With r2SCAN+D4, we obtain for VO<sub>2</sub>(IO<sub>3</sub>) (space group Cc) a net spin moment of 0.00 μB per atom.
Calculations on NaGdI<sub>4</sub> (space group P2/c) with DFT-r2SCAN yield a net spin moment of 0.00 μB per atom.
With RPBE, we obtain for the B2 YIr(110) surface (slab: large) a CO adsorption energy (RPBE) of -2.06 eV.
Calculations on ScAl3SiC4 (space group P3m1) with DFT-HSE06 yield a theoretical minimum direct band gap of 2.73 eV.
Calculations on LiInSe<sub>2</sub> (space group P-4m2) with r2SCAN+rVV10 yield a heat of formation of -1.02 eV atom⁻¹.
With r2SCANh, we obtain for MnTiO4 (space group Cmmm) a largest atom-resolved magnetic moment of 2.56 μB, a magnetisation μ<sub>0M</sub> of 0.00 T and an energy of the lowest non-ferromagnetic order relative to the ferromagnetic state of -7 meV per magnetic atom.
With DFT-r2SCAN, we obtain for the Y<sub>6</sub>Pt<sub>7</sub>Cu(41-50) surface (space group R-3) a work function φ of 3.36 eV.
With r2SCAN+rVV10, we obtain for Ba<sub>2</sub>CaB<sub>2</sub>N<sub>4</sub> (space group R-3m) a heat of formation of -1.33 eV atom⁻¹.